Simulation summary

tetragonal GeSiW [#107] was studied in rev-vdW-DF2, where its near-Fermi-level density of states (DOS, window half-width ≈ 0.4 eV) equals 0.200 states/eV per atom.

Within DFT-PBE, trigonal GeIrPd [#157] is found to have a near-Fermi-level density of states (DOS, window half-width ≈ 0.4 eV) of 0.689 states/eV per atom.

Within PW91, Cd substituting for In in InCu3O2 [R-3m] (1 in 4) is found to have a near-Fermi-level density of states (DOS, window half-width ≈ 0.4 eV) of 0.153 states/eV per atom.

Within r²SCAN+rVV10, B substituting for C in MgZrInC [P-6m2] (1 in 8) is found to have a near-Fermi-level density of states (DOS, window half-width ≈ 0.4 eV) of 0.298 states/eV per atom.

rhombohedral CeIr$_9$La$_2$ [#160] was studied in DFT-r2SCAN (remark: doubtful: the average over energy may be far from the value at the Fermi level itself, and can even change the other way), where its near-Fermi-level density of states (DOS, window half-width ≈ 0.4 eV) equals 1.078 states/eV per atom.

rhombohedral Co$_2$Ta [#166] (ε$_{biaxial}$ = +1%, strain plane (111)) was studied in DFT-r2SCAN, where its near-Fermi-level density of states (DOS, window half-width ≈ 0.4 eV) equals 0.996 states/eV per atom, its spin polarization near the Fermi level equals 4.02 % and its largest single-site spin moment (m$_{max}$) equals 1.510 μB.

Within DFT (LDA), WNbS3Te [P3m1] (remark: doubtful) is found to have a near-Fermi-level density of states (DOS, window half-width ≈ 0.4 eV) of 0.484 states/eV per atom.

Within DFT-PBEsol, Cu7AuAg4Sn4 [P-43m] is found to have a near-Fermi-level density of states (DOS, window half-width ≈ 0.4 eV) of 0.226 states/eV per atom.

Within DFT (LDA), tetragonal Al$_2$CoCu [#123] is found to have a near-Fermi-level density of states (DOS, window half-width ≈ 0.4 eV) of 0.453 states/eV per atom and a largest single-site spin moment (m$_{max}$) of 0.001 μB.

Silicon on a lattice site in alpha-Ga (on 1 of 32 sublattice sites) was studied in DFT-PBEsol (remark: doubtful), where its near-Fermi-level density of states (DOS, window half-width ≈ 0.4 eV) equals 0.239 states/eV per atom.

Within optB88-vdW, a zirconium substitutional on tantalum in theta-NTa [#187] (on 1 of 18 sublattice sites) (remark: doubtful) is found to have a near-Fermi-level density of states (DOS, window half-width ≈ 0.4 eV) of 0.142 states/eV per atom.

AlC$_3$Ta$_4$ MAX phase was studied in DFT-r2SCAN, where its near-Fermi-level density of states (DOS, window half-width ≈ 0.4 eV) equals 0.294 states/eV per atom.

monoclinic ordered Sn$_{0.25}$Ge$_{0.5}$Si$_{1.25}$C [#6] was studied in rSCAN, where its near-Fermi-level density of states (DOS, window half-width ≈ 0.4 eV) equals 0.183 states/eV per atom.

A germanium substitutional on silicon (site 1 of 4) in monoclinic NbSi$_4$Ti$_2$Zr [#6] (doped with 25% germanium) was studied in DFT (LDA), where its near-Fermi-level density of states (DOS, window half-width ≈ 0.4 eV) equals 0.446 states/eV per atom.

Neutral copper at an interstitial site in trigonal ordered PtS$_{0.25}$Se$_{0.75}$Te [#156] (36-atom host supercell) was studied in PBE+D3(BJ), where its near-Fermi-level density of states (DOS, window half-width ≈ 0.4 eV) equals 0.376 states/eV per atom.

Within DFT (LDA), a bismuth substitutional on selenium (next to 3 Mo) in trigonal MoS$_2$Se$_2$Ta [#156] (on 1 of 8 sublattice sites) is found to have a near-Fermi-level density of states (DOS, window half-width ≈ 0.4 eV) of 0.493 states/eV per atom.

A chromium substitutional on niobium in trigonal NbS$_4$Sn [#156] (on 1 of 4 sublattice sites) was studied in DFT-r2SCAN, where its near-Fermi-level density of states (DOS, window half-width ≈ 0.4 eV) equals 0.228 states/eV per atom, its spin polarization near the Fermi level equals -1.73 %, its M$_{tot}$ per cell equals 2.724 μB and its largest single-site spin moment (m$_{max}$) equals 2.928 μB.

Neutral hydrogen at an interstitial site in tetragonal C$_2$NTaZr$_2$ [#139] (30-atom host supercell) was studied in DFT-PBEsol, where its near-Fermi-level density of states (DOS, window half-width ≈ 0.4 eV) equals 0.269 states/eV per atom.

Within DFT-PBE, Ti substituting for Nb in NbAs2 [I4/mmm] (11.1% Ti) is found to have a near-Fermi-level density of states (DOS, window half-width ≈ 0.4 eV) of 0.479 states/eV per atom.

A fluorine substitutional on boron (9-fold site) in orthorhombic B$_4$Ta$_3$ [#71] (on 1 of 20 sublattice sites) was studied in r²SCAN+D3(BJ), where its near-Fermi-level density of states (DOS, window half-width ≈ 0.4 eV) equals 0.248 states/eV per atom.

Within DFT-PBE, a cobalt substitutional on manganese in L12 MnNi$_3$ (on 1 of 8 sublattice sites) (remark: doubtful: the average over energy may be far from the value at the Fermi level itself, and can even change the other way) is found to have a near-Fermi-level density of states (DOS, window half-width ≈ 0.4 eV) of 1.036 states/eV per atom and a spin polarization near the Fermi level of -19.72 %.

The neutral carbon vacancy (site 4 of 5) in monoclinic C$_5$HfTa$_3$W [#8] (30-atom host supercell) was studied in rev-vdW-DF2, where its near-Fermi-level density of states (DOS, window half-width ≈ 0.4 eV) equals 0.317 states/eV per atom.

Within DFT-PBEsol, Co substituting for Ni in ThNi2B2C [I4/mmm] (1 in 10) is found to have a near-Fermi-level density of states (DOS, window half-width ≈ 0.4 eV) of 0.502 states/eV per atom.

A neutral selenium-on-platinum antisite defect (next to 4 S and 2 Se) in triclinic ordered PtSSe$_{0.75}$Te$_{0.25}$ [#1] (24-atom host supercell) was studied in LAK (remark: doubtful: the average over energy may be far from the value at the Fermi level itself, and can even change the other way), where its near-Fermi-level density of states (DOS, window half-width ≈ 0.4 eV) equals 0.161 states/eV per atom.